Computed values

crystal; theory; remark; activation barrier from the adsorbed reactant [eV]
detachment of CH3C(CH2)(CH3)N from the Mo adatom of Mo(CH3C(CH2)(CH3)N)* on Mo(110), with CH3C(CH2)(CH3)N remaining on the surface; rev-vdW-DF2; "this method missed its lab check; an earlier saddle may be higher"; 0.30
bond scission of adsorbed CH3C(CH3)OH that gives CH3C(CH2)OH* and H* on copper (111); RPBE//rev-vdW-DF2; -; 0.21
bond scission of adsorbed CH3CHCHCH2 that gives CH2CHCHCH2* and H* on ruthenium (10-11); rev-vdW-DF2; this method missed its lab check; 0.29
the reaction (EtCp)* → cyclo[C(CHCH3)CHCHCHCH]* + H* on Si-terminated IrSi(011) (axes b < a < c); RPBE//rev-vdW-DF2; -; 0.76